DFT results

## ZrAu4 [I4/m], +1% biaxial strain in the (001) plane
GGA-PBEsol results
atomic volume: 18 Å^3/atom

## Au3Ni [#139]
GGA-PBEsol results
atomic volume: 15 Å^3/atom

## Al3C2P2V [#164]
HSE results
atomic volume: 12 Å^3/atom

## Bi2O6Te [#64]
SG4 results
atomic volume: 13 Å^3/atom